formula & system & theory & remark & result \\
\hline
COOH on ZrSi$_{2}$(021) (axes c < a < b), Si termination & - & rev-vdW-DF2 & this method missed its lab check & formation energy E$_{f}$ with respect to gaseous H$_{2}$O, CH$_{4}$ and H$_{2}$ 0.91 eV \\
SiHI2 adsorbed on Si-terminated IrSi(011) (axes b < a < c) precovered with 4.4 PF3 per nm² & 1.57 nm² cell & rev-vdW-DF2 & this method missed its lab check on clean surfaces; an adsorbed state may be short-lived & formation energy E$_{f}$ with respect to gaseous HI, SiH$_{4}$ and H$_{2}$ -1.36 eV; ΔE$_{ads}$ relative to the clean surface (positive = weaker adsorption) 2.10 eV \\
Ru(acac) adsorbed on Al-terminated RuAl(100) precovered with 7.4 Al per nm² & 1.61 nm² cell, acac: acetylacetonate & rev-vdW-DF2 & this method missed its lab check on clean surfaces; the surface itself rearranges & formation energy w.r.t. Ru(s) + CH$_{4}$(g) + H$_{2}$O(g) + H$_{2}$(g) 3.14 eV \\
an interstitial O2 molecule in amorphous In-Ga-Zn oxide (In:Ga:Zn = 3:1:1) & at a site beside a void where it rests at charge 0 as a triplet O2 molecule, with O bonded to no metal, and O bonded to no metal, Fermi level at the conduction band minimum, against O2 gas & HISS & a learned potential made the glass; not checked against measurements, and a related check on crystals missed; without dispersion; one site in one model; includes a lasting rearrangement of the glass & defect formation energy E^f[X^q] for q = -2 -0.82 eV \\
SiH3SiHSiH3 adsorbed on Ru/Si-terminated CsCl-type RuSi(110) precovered with 3.1 PF3 per nm² & 0.97 nm² cell & rev-vdW-DF2 & this method missed its lab check on clean surfaces; an adsorbate has partly split; an adsorbed state may be short-lived & energy of formation from SiH$_{4}$(g) and H$_{2}$(g) -2.00 eV \\
indium on the silicon site near the interface of a-SiO$_{2}$ on a-InGaZnO$_{4}$ & 0.2 Å into the amorphous SiO2 from interface 1, at a site bonded to 4 O, Fermi level at the VBM of amorphous InGaZnO4, against tetragonal In and Si & DFT-HSE06 & one site in one model; a charge may be bound only by the small cell; a hybrid's energy for a metal is a doubtful reference; not checked against measurements & E^f (q = +1) 6.18 eV \\
nitrogen on the oxygen site near the interface of a-HfO$_{2}$ on a-InGaZn$_{4}$O$_{7}$ & 4.0 Å into the amorphous InGaZn4O7 from interface 2, at a site bonded to 1 Ga + 2 Zn, Fermi level at the VBM of amorphous InGaZn4O7, against N2 molecules and O2 molecules & DFT-HSE06 & one site in one model; not checked against measurements & E^f (q = +3) -0.46 eV; E^f (q = +1) 2.69 eV; E^f (q = 0) 4.55 eV \\
H adatom on the Ir(211) surface with an initial O areal density of 5.5 nm⁻² & 1.09 nm² cell & RPBE//rev-vdW-DF2 & the same calculation in rev-vdW-DF2 missed its lab check on clean surfaces & formation energy E$_{f}$ with respect to gaseous H$_{2}$ -0.33 eV; ΔE$_{ads}$ relative to the clean surface (positive = weaker adsorption) 0.32 eV \\
O_i point defect near the interface of a-Al$_{2}$O$_{3}$ on a-InGa$_{3}$Zn$_{2}$O$_{8}$ & 2.4 Å into the amorphous Al2O3 from interface 1, bonded to 3 Al + 1 O at charge 0, bonded to 4 Al at charge -2, Fermi level at the VBM of amorphous InGa3Zn2O8, against O2 molecules & DFT-r2SCAN & one site in one model; not checked against measurements & E^f (q = 0) 0.68 eV; E^f (q = -1) 2.16 eV; E^f (q = -2) 3.46 eV \\
Co/Si-terminated CoSi$_{2}$(110) with adsorbed CH$_{3}$N(CH$_{3}$)CH$_{2}$CH$_{2}$N(CH$_{2}$)CH$_{2}$ & - & rev-vdW-DF2 & this method missed its lab check & formation energy E$_{f}$ with respect to gaseous CH$_{4}$, NH$_{3}$ and H$_{2}$ 4.94 eV \\
interstitial O in amorphous InGaZnO4 (cooled at 270 K/ps) & at a site where it rests at charge 0 as a peroxide ion, with O bonded to Zn at 1.94 Å, Zn at 1.98 Å, and O bonded to Zn at 1.93 Å, In at 2.15 Å, Fermi level at the conduction band minimum, against ½O2 & DFT-HSE06 & a learned potential made the glass; not checked against measurements, and a related check on crystals missed; one site in one model; includes a lasting rearrangement of the glass & defect formation energy E^f[X^q] for q = -2 -0.61 eV \\
cyclo[CH(SiI$_{2}$)CHCHCHCH]* on Si/Ti-terminated C54-type TiSi$_{2}$ (131) (cell axes a < b < c) & - & RPBE//rev-vdW-DF2 & the same calculation in rev-vdW-DF2 missed its lab check; some starts fell apart, so it may be short-lived & formation energy referenced to gas-phase HI, SiH$_{4}$, CH$_{4}$ and H$_{2}$ 4.29 eV \\
O vacancy occupied by a single H atom in amorphous In-Sn-Zn-O (In:Sn:Zn = 4:1:1) & mean over sites, Fermi level at the conduction band minimum, against ½O2 and ½H2 & DFT-HSE06 & a learned potential made the glass; not checked against measurements; some of its traps are shallow in r2SCAN, and may ionise in a larger cell; at some sites another trap is over 1 eV lower & defect formation energy E^f[X^q] for q = -1 4.75 eV \\
Al-terminated Ni$_{2}$Al$_{3}$(10-11) slab carrying adsorbed Al(CH$_{3}$CH(CH$_{2}$)CH$_{3}$)(CH$_{2}$CHCH$_{2}$) & - & r2SCAN+rVV10//rev-vdW-DF2 & the same calculation in rev-vdW-DF2 missed its lab check & formation energy relative to Al(s), CH$_{4}$(g) and H$_{2}$(g) 4.52 eV \\
Mo(PF$_{3}$)$_{3}$ surface species on a Mo$_{5}$Si$_{3}$(110) slab with silicon termination & - & r2SCAN+rVV10//rev-vdW-DF2 & the same calculation in rev-vdW-DF2 missed its lab check & formation energy w.r.t. Mo(s) + HF(g) + PH$_{3}$(g) + H$_{2}$(g) -8.00 eV \\
Ru(cyclo[CH$_{2}$CHCHCHCHCH]) adsorbed on Ru(10-15) precovered with 13.3 O atoms per nm² & 1.35 nm² cell & RPBE//rev-vdW-DF2 & the same calculation in rev-vdW-DF2 missed its lab check on clean surfaces; the search may have missed a lower arrangement of the layer & formation energy relative to Ru(s), CH$_{4}$(g) and H$_{2}$(g) 7.92 eV \\
SiF adsorbed on Si-terminated NbSi2(10-12) precovered with 13.7 Si per nm² & 1.53 nm² cell & RPBE//rev-vdW-DF2 & the same calculation in rev-vdW-DF2 missed its lab check on clean surfaces; the surface itself rearranges; the layer has a lower arrangement that the search missed & formation energy E$_{f}$ with respect to gaseous HF, SiH$_{4}$ and H$_{2}$ -0.93 eV; ΔE$_{ads}$ relative to the clean surface (positive = weaker adsorption) 0.55 eV \\
H_i close to the Ge(001)–HfO$_{2}$ boundary & 0.5 Å into the Ge from interface 2, the lower (001) face of Ge against HfO2, bonded to 1 O at charge +1, bonded to 1 O at charge -1, Fermi level at the VBM of Ge, against H2 molecules & DFT-HSE06 & one site in one model; not checked against measurements & E^f (q = 0) 1.80 eV \\
CCHCHCHC on Al-terminated ZrAl$_{3}$(110) with the ZrAl₃-type (D0₂₃) structure & - & r2SCAN+rVV10//rev-vdW-DF2 & the same calculation in rev-vdW-DF2 missed its lab check & energy of formation from CH$_{4}$(g) and H$_{2}$(g) 7.10 eV \\
near-interface H_i at the GaN(1-100)/Si$_{3}$N$_{4}$ interface & 2.2 Å into the GaN from interface 2, bonded to 1 N at charge +1, bonded to 3 Ga at charge -1, Fermi level at the VBM of GaN, against H2 molecules & DFT-r2SCAN & one site in one model; its rebonding leaves an atom further out short of a bond; the defect moves or rebonds away from this site; the H stays a proton, with its electrons on the stack's own atoms; not checked against measurements & E^f (q = 0) 1.99 eV \\
TaF adsorbed on Al-terminated Al3Ta(110) precovered with 9.3 C per nm² & 1.4 nm² cell & optB88-vdW//rev-vdW-DF2 & the same calculation in rev-vdW-DF2 missed its lab check on clean surfaces; the surface itself rearranges; the layer rearranges into a lower form than its reference; an adsorbed state may be short-lived; the layer has a lower arrangement that the search missed; the search may have missed a lower arrangement of the layer; may include a further rebuilding of the surface & formation energy relative to Ta(s), HF(g) and H$_{2}$(g) -2.47 eV; ΔE$_{ads}$ relative to the clean surface (positive = weaker adsorption) -2.20 eV \\
single O vacancy in the near-interface region of an amorphous SiO$_{2}$/(-201)-oriented β-Ga$_{2}$O$_{3}$ structure & 1.0 Å into the β-Ga2O3 from interface 1, at a site bonded to 3 Ga + 1 Si, Fermi level at the VBM of β-Ga2O3, against O2 molecules & HISS & one site in one model; not converged with the cell's size; not checked against measurements & E^f (q = +2) -2.43 eV \\
missing O atom near the interface of amorphous Y$_{2}$O$_{3}$ with amorphous SiO$_{2}$ & 4.3 Å into the amorphous SiO2 from interface 1, at a site bonded to 2 Si, Fermi level at the VBM of amorphous Y2O3, against O2 molecules & HISS & one site in one model; not converged with the cell's size; not checked against measurements & E^f (q = +2) 1.65 eV \\
an In vacancy near the interface of HfO2 on In-terminated InAs(001) & 0.2 Å into the InAs from interface 2, the lower cation-terminated (001) face of InAs against HfO2, at a site bonded to 2 As + 3 O, Fermi level at the VBM of InAs, against tetragonal In & DFT-r2SCAN & one site in one model; includes a wider rearrangement of the stack; the carrier is trapped on other atoms nearby; the defect moves or rebonds away from this site; not converged with the cell's size; not checked against measurements & E^f (q = 0) 3.03 eV \\